Simulation summary

Si, Zn–Ni defect pair (Zn<sub>Si</sub>–Ni<sub>i</sub>), net charge -1, electron spin 1/2, roughly Cs local symmetry
functional: DD-PBE0 on HSE06 geometries
net spin on all the Ni atoms: 0.23 electrons
net spin on all the Si atoms: 0.68 electrons
net spin on all the Zn atoms: 0.09 electrons

rutile TiO<sub>2</sub> (P4<sub>2</sub>/mnm, #136), Ti-site Ni (Ni<sub>Ti</sub>), -1 charge state, S = 1/2, approximate C2h symmetry
functional: r²SCAN on HSE06 geometries
net spin on all the Ni atoms: 0.91 electrons
net spin on all the O atoms: -0.02 electrons
net spin on all the Ti atoms: 0.11 electrons